Calculated properties

* diamond cubic Si (#227), interstitial tantalum, charge +1, spin 1, about C3v symmetry, nucleus: Si with 4 Si at 2.35 to 2.36 Å, 4.52 Å from the atom with the most spin, mean of 3 alike: PBEsol on HSE06 geometries (remark: the ground state is unsure; sensitive to the k-mesh) N↑ − N↓ in the atom's Voronoi cell 0.009 electrons
* zinc-blende SiGe (#216), copper atom occupying a silicon lattice site, an ordered alloy, charge -2, spin 1/2, about Cs symmetry, nucleus: Cu with 4 Ge at 2.32 to 2.36 Å, part of the defect, 2.36 Å from the atom with the most spin: HSE06 N↑ − N↓ in the atom's Voronoi cell 0.206 electrons, s-projected spin magnetization within the atom's PAW sphere -0.001 electrons, p-orbital spin population in the atom's PAW sphere 0.027 electrons, d-projected spin magnetization within the atom's PAW sphere 0.100 electrons
* 4H-SiC (P63mc), interstitial H next to interstitial N, 4H polytype, charge +1, spin 1/2, about Cs symmetry, nucleus: C with 1 H at 1.09 Å, 1 N at 1.35 Å and 2 Si at 1.87 Å, 1.35 Å from the atom with the most spin: r2SCAN on HSE06 geometries N↑ − N↓ in the atom's Voronoi cell 0.147 electrons
* alpha-quartz SiO2 (P3221), As on Si's site, charge 0, spin 1/2, about C2 symmetry, nucleus: Si with 4 O at 1.61 to 1.62 Å, 4.73 Å from the atom with the most spin, mean of 2 alike: r2SCAN on HSE06 geometries (remark: this charge is never the stable one) N↑ − N↓ in the atom's Voronoi cell 0.000 electrons
* α-Al$_{2}$O$_{3}$, complex formed by a chlorine atom occupying an oxygen lattice site and a vacant aluminum site, charge -1, spin 1/2, about C1 symmetry, nucleus: Al with 6 O at 1.82 to 1.99 Å, 1.93 Å from the atom with the most spin: DD-PBE0 on HSE06 geometries N↑ − N↓ in the atom's Voronoi cell -0.007 electrons
* monoclinic HfO2 (P21/c), Zr on Hf's site, charge -1, spin 1/2, about C1 symmetry, nucleus: Hf with 7 O at 2.05 to 2.25 Å, 3.57 Å from the atom with the most spin: HSE06 N↑ − N↓ in the atom's Voronoi cell 0.010 electrons, d-projected spin magnetization within the atom's PAW sphere 0.010 electrons
* ZnGaInO$_{4}$ (#10), complex formed by a hafnium atom occupying an indium lattice site and a vacant gallium site, Ga and Zn ordered in rows, charge -1, spin 1/2, on the In site with 6 O at a mean 2.19 Å, about C1 symmetry, nucleus: Hf with 7 O at 1.97 to 2.41 Å, part of the defect, 4.5 Å from the atom with the most spin: DD-PBE0 on HSE06 geometries N↑ − N↓ in the atom's Voronoi cell 0.000 electrons
* cubic GaAs, interstitial nitrogen, charge 0, spin 1/2, about C2v symmetry, nucleus: Ga with 4 As at 2.46 to 2.49 Å, 6.28 Å from the atom with the most spin, mean of 2 alike: DD-PBE0 on HSE06 geometries N↑ − N↓ in the atom's Voronoi cell 0.008 electrons
* MgO (#225), phosphorus atom occupying an oxygen lattice site, charge +1, spin 1, about D3d symmetry, nucleus: P with 6 Mg at 2.35 Å, part of the defect and with the most spin: r2SCAN on HSE06 geometries N↑ − N↓ in the atom's Voronoi cell 1.127 electrons
* Si$_{2}$N$_{2}$O (#36), vacant silicon site, charge -3, spin 1/2, about C1 symmetry, nucleus: Si with 3 N at 1.63 to 1.77 Å and 1 O at 1.65 Å, 3.01 Å from the atom with the most spin: PBEsol on HSE06 geometries N↑ − N↓ in the atom's Voronoi cell 0.001 electrons
* β-Si$_{3}$N$_{4}$, complex formed by a magnesium atom occupying a silicon lattice site and interstitial hydrogen, charge 0, spin 1/2, about Cs symmetry, nucleus: Si with 4 N at 1.73 to 1.74 Å, 3.33 Å from the atom with the most spin, mean of 2 alike: PBEsol on HSE06 geometries N↑ − N↓ in the atom's Voronoi cell 0.002 electrons
* baddeleyite (ZrO$_{2}$), zirconium self-interstitial, charge +1, spin 1/2, about C1 symmetry, nucleus: Zr with 7 O at 2.13 to 2.29 Å and 1 Zr at 2.76 Å, 2.76 Å from the atom with the most spin: r2SCAN on HSE06 geometries N↑ − N↓ in the atom's Voronoi cell 0.269 electrons